PET-OMAD-S (machine-learned potential) run on MoTaN2 [P-6m2] finished: softest optical mode frequency at q = 0 (negative if unstable) = 105.4 1/cm
PET-MAD-S 1.6 (machine-learned potential) run on Al3P2As [Imm2] finished: cell volume per atom = 21.3 Å³/atom
rev-vdW-DF2 run on NaPb [P4/mmm] finished: calculated VBM–CBM gap = 0.00 eV
PBE run on Ga3Sb2As [I-4m2] finished: calculated VBM–CBM gap = 0.00 eV